Calculated properties

Li3Ag (P63/mmc), (0001)-oriented surface, 9.3 Å film by RPBE → E_vac − E_F 3.34 eV